Simulation summary

We ran DFT (r2SCAN) on YSc2GaN4 [C2/m] (-3.6% uniaxial strain along [001], other dimensions held) and found that its hole mass (harmonic mean over directions) is 0.315 m_e.
When NaBaZrBiO6 [F-43m] (+1% (001) biaxial strain, out-of-plane dimension fixed) is calculated with DFT-PBEsol (remark: doubtful), the hole mass (harmonic mean over directions) is 1.464 m_e.
We ran PBEsol+D3(BJ) on InAlPAs [Pmm2] (+1.5% shear, axes [100] and [001]) and found that its hole mass (harmonic mean over directions) is 0.195 m_e, its energy relative to the unstrained cell is 0.766 meV/atom and its shear stress is 0.699 GPa.
We ran DFT (LDA) on InScZnO4 [R3m] (uniaxial strain ε = -1% along [11-20]) and found that its hole mass (harmonic mean over directions) is 1.795 m_e, its energy relative to the unstrained cell is 0.633 meV/atom and its uniaxial stress, positive in tension is -1.524 GPa.
We ran DFT-PBEsol on Ba2SrTi3O9 [Cmmm] (remark: doubtful) and found that its hole mass (harmonic mean over directions) is 1.128 m_e.
When cadmium gallate [R3m] (+4.5% shear, axes [1-100] and [0001]) is calculated with DFT-PBEsol (remark: doubtful), the hole mass (harmonic mean over directions) is 2.148 m_e.
When CdAlInTe4 [I-4] is calculated with DFT (LDA), the hole mass (harmonic mean over directions) is 0.253 m_e.
We ran DFT-PBE on α-cristobalite-like CO2 [P41212] (+0.5% uniaxial strain along [001]) and found that its hole mass (harmonic mean over directions) is 1.465 m_e.
When HgMg2SeTe2 [I-4m2] is calculated with DFT-PBE, the hole mass (harmonic mean over directions) is 0.237 m_e, the shear modulus (Hill average) is 13.68 GPa, the Young's modulus (Hill average) is 36.55 GPa, the elastic constant C11 is 61.08 GPa and the elastic constant C12 is 22.51 GPa.
We ran DFT-PBEsol on SnSiGe2O8 [P-1] ((001)-plane biaxial strain: -0.5%) and found that its hole mass (harmonic mean over directions) is 1.424 m_e, its energy relative to the unstrained cell is 0.595 meV/atom and its mean in-plane stress, positive in tension is -1.920 GPa.
We ran DFT (r2SCAN) on a 2D sheet of strontium oxide and found that its hole mass (harmonic mean over directions) is 0.622 m_e.
When KCaF3 [Pm-3m] is calculated with RPBE (remark: doubtful), the hole mass (harmonic mean over directions) is 4.243 m_e.